Calculated properties

crystal & space group & case & method & remark & result \\
\hline
Sr₁₆Sn₇TeO₃₂ (100) surface & P2/m & - & r2SCAN & - & surface energy γ 0.87 J/m^2 \\
CoNi₇ & Fm3̄m & - & r2SCAN & - & shear modulus G 109 GPa; modulus of elasticity in tension 280 GPa \\
RbHf₄N₅ & R3m & - & r2SCAN & - & percentage area of the main crystallographic form in the equilibrium habit 70 %; Wulff shape elongation 1; sphericity Ψ of the equilibrium particle shape 0.63 \\
Sr₅Ir₂IF & I4/mcm & - & a learned potential, on a structure that the potential relaxed and DFT didn't & - & V_MLIP (MLIP-relaxed geometry, not DFT-relaxed) 28.92 Å3/atom; ΔE_f with both energy and relaxation from an ML potential instead of DFT -1.010 eV atom⁻¹; machine-learned force field energy above the hull of competing phases (MLFF-optimised geometry, not optimised by DFT) 146 meV atom⁻¹ \\
Fe₂Cr₃O₁₂ & C2/c & - & r2SCAN+U+rVV10 & - & mass density 3.05 g/cm3; energy above the convex hull of competing phases 99 meV atom⁻¹ \\
AgSO₄ & C2/c & - & r2SCAN & - & compression modulus 24 GPa \\
Sc₂VO₄(PO₄) & I4̄m2 & - & r2SCAN & - & net spin moment 0.00 μB per atom \\
Zn₂PdO₃ & P4₂/mmc & - & HSE06 & - & calculated energy gap 1.91 eV \\
KGaSb₄Si₂Se₁₂ & P4̄2c & - & r2SCAN+rVV10 & - & calculated energy gap 1.93 eV \\
α-Ta₂C & - & He interstitial & r2SCAN & - & E_bind (single He interstitial) -4.49 eV; change in cell volume induced by one extra helium atom 4.6 Å^3; total magnetic moment of the cell with one extra He atom relative to the pristine cell 0.00 μ_B \\
La2Ru5Ga2 & R-3m & (0001) surface & r2SCAN & on (0001), next to La and Ru & r²SCAN barrier height ΔE‡ for dissociating adsorbed N₂ 0.56 eV; final-state energy for N₂ dissociation onto adjacent sites (r2SCAN) -2.41 eV \\
Zr₃TiSn₄O₁₂ & P1 & - & r2SCAN & - & net spin moment 0.00 μB per atom \\